DFT results

Calculations on N2SiZn (R3m, rhombohedral) with HSE06@PBE yield a calculated lowest direct bandgap of 2.223 eV.
Measurements on Cu2O (Pn-3m) find a band gap of 2.02 eV. Calculations on cuprite Cu2O with RPBE yield a calculated electronic band gap of 0.56 eV.